Q: What does PBEsol on rescaled r²SCAN geometries give for an extra C atom in amorphous W64B20N16 (mean over cells, without zero-point energy) (remark: not checked against measurements; a cell of the glass isn't fully settled; the settled glass's own saddles weren't calculated, which makes the barrier unsure; an unconverged hop may be higher; for H in metallic glasses such barriers are mostly above the measured ones; a learned potential made the glass)?
A: The activation energy for carbon permeation per atom, relative to diamond is 2.31 eV.